DFT results

Formula; Space group; Functional; Result; experiment
AgBa2As; R-3m; r²SCAN; "D_calc 4.744 g cm⁻³; mean nearest-neighbor separation 3.346 Å; unit cell dimension a 4.817 Å; unit-cell edge length c 23.90 Å; mean bond length between the As site and its 6 nearest neighbours 3.264 Å"; -
RhCoTa10; I4/mmm; r²SCAN; "D_calc 16.05 g cm⁻³; mean nearest-neighbor separation 2.789 Å; unit cell dimension a 4.575 Å; unit-cell edge length c 19.49 Å; mean bond length at the Rh site for 8-fold coordination 2.747 Å; mean bond length at the Co site for 8-fold coordination 2.747 Å"; -
AlRuTa2N2; P4/nmm; GGA-PBEsol; "D_calc 11.52 g cm⁻³; mean nearest-neighbor separation 2.219 Å; unit cell dimension a 2.947 Å; unit-cell edge length c 17.19 Å; mean radius of the first coordination shell around the ruthenium site 2.114 Å"; -
VLuO4; P2/c; GGA-PBEsol; "D_calc 7.433 g cm⁻³; mean nearest-neighbor separation 1.845 Å; unit cell dimension a 4.856 Å; b lattice parameter 5.272 Å; unit-cell edge length c 5.099 Å; β (conventional cell) 97.08 °"; VLuO4 (zircon-type, I41/amd): density 6.266 g/cm³ (single crystal, 296 K, X-ray density, single-crystal X-ray diffraction)
Ag5Zr; P-62m; r²SCAN; "D_calc 9.707 g cm⁻³; mean nearest-neighbor separation 2.900 Å; unit cell dimension a 5.029 Å; unit-cell edge length c 4.925 Å; mean bond length between the Zr site and its 12 nearest neighbours 2.944 Å"; -
AlLuSi; I4_1md; r²SCAN; "D_calc 6.637 g cm⁻³; mean nearest-neighbor separation 2.583 Å; unit cell dimension a 3.993 Å; unit-cell edge length c 14.44 Å; mean bond length between the Lu site and its 12 nearest neighbours 3.089 Å"; -
GaInAuTi; Pmmm; r²SCAN; "D_calc 10.14 g cm⁻³; mean nearest-neighbor separation 2.863 Å; mean bond length at the In site for 12-fold coordination 2.921 Å; mean bond length at the Ga site for 12-fold coordination 2.921 Å"; -
Zn2BeO3; Imm2; r²SCAN; "D_calc 5.249 g cm⁻³; mean nearest-neighbor separation 1.758 Å; unit cell dimension a 2.985 Å; b lattice parameter 9.104 Å; unit-cell edge length c 4.372 Å; mean bond length between the O site and its 4 nearest neighbours 1.869 Å"; -
Au3Na2KSbP; R3m; HSE; "D_calc 6.738 g cm⁻³; mean nearest-neighbor separation 2.757 Å; unit cell dimension a 5.946 Å; unit-cell edge length c 20.01 Å; mean bond length at the P site for 3-fold coordination 2.400 Å; mean bond length at the Sb site for 3-fold coordination 2.696 Å"; -
ZnMgTi2Lu4N2; I4/mmm; r²SCAN; "D_calc 8.387 g cm⁻³; mean nearest-neighbor separation 2.388 Å; unit cell dimension a 6.603 Å; unit-cell edge length c 8.295 Å; mean bond length between the Lu site and its 2 nearest neighbours 2.335 Å"; -
AuCu3Ba4; P-6m2; r²SCAN; "D_calc 5.228 g cm⁻³; mean nearest-neighbor separation 2.983 Å; unit cell dimension a 4.550 Å; unit-cell edge length c 16.60 Å; mean bond length at the Cu site for 3-fold coordination 2.627 Å; mean bond length at the Au site for 3-fold coordination 2.627 Å"; -
Zn4Pt2GaSi; P-6m2; r²SCAN; "D_calc 10.16 g cm⁻³; mean nearest-neighbor separation 2.526 Å; unit cell dimension a 4.198 Å; unit-cell edge length c 8.027 Å; mean bond length between the Zn site and its 11 nearest neighbours 2.756 Å"; -
SnLaZn; P4/nmm; r²SCAN; "D_calc 6.828 g cm⁻³; mean nearest-neighbor separation 2.962 Å; unit cell dimension a 4.728 Å; unit-cell edge length c 7.027 Å; mean bond length between the Zn site and its 12 nearest neighbours 3.120 Å"; -
BiSc2S4; C2/m; r²SCAN; "D_calc 4.167 g cm⁻³; mean nearest-neighbor separation 2.598 Å; unit cell dimension a 14.85 Å; b lattice parameter 3.620 Å; unit-cell edge length c 6.589 Å; β (conventional cell) 106.1 °"; -
AuPtLaAl; R3m; r²SCAN; "D_calc 10.62 g cm⁻³; mean nearest-neighbor separation 2.747 Å; unit cell dimension a 4.375 Å; unit-cell edge length c 15.78 Å; mean bond length between the Al site and its 6 nearest neighbours 2.623 Å"; -
BaAuSiGe2; I4mm; r²SCAN; "D_calc 7.705 g cm⁻³; mean nearest-neighbor separation 2.751 Å; unit cell dimension a 4.638 Å; unit-cell edge length c 10.17 Å; mean bond length between the Si site and its 5 nearest neighbours 2.624 Å"; -